First-principles data

* Si-terminated fluorite CoSi2(111) / about 5 Å of melt-quenched TaN / Si-terminated fluorite CoSi2(111) junction, lowest total energy of 3 small trial structures, bottom layer first, close-packed directions parallel, both leads aligned with one another: DFT-r2SCAN (remark: a learned potential made the glass; the film has reacted with the leads) net areal charge density σ_Bader of the lower CoSi₂ 1.7 e/nm², TaN net Bader charge per unit interface area -0.1 e/nm², net charge per unit area of the upper CoSi₂ from Bader analysis -1.6 e/nm²